Computed values

| Compound | Space group | System | Method | Remark | Result |
|---|---|---|---|---|---|
| InAlGa2As3Sb | Cm | - | MACE-MPA-0 (machine-learned potential) | - | average volume per atom 26.5 Å³/atom |
| Sr₄Sb₄BiP₃ | I4mm | - | r2SCAN meta-GGA | doubtful: the cell and its end members may not have kept one structure | alloy formation enthalpy from the P4/nmm parent compounds SrSbP and SrSbBi 31.45 meV/atom |
| HfZr₂N₃ | I4/mmm | neutral interstitial H atom, 30-atom cell, μ_i = μ_i(pure element) | GGA-PBEsol | - | E_f 1.27 eV |
| VWN2 | Imm2 | (100) surface, 8.4 Å film | GGA-PBEsol | - | density of states within about 0.2 eV of the Fermi energy 0.422 states/eV per atom |